Task: estimate the HSE12s result for tetragonal SrNi₂Si₂ in I4/mmm.
Answer: DOS within ~0.2 eV of E_F 0.402 states/eV per atom

Q: What does r2SCAN+SOC give for rhombohedral ScGa₃Se₂Te₄ in R3m?
A: The DOS within ~0.2 eV of E_F is 0.305 states/eV per atom.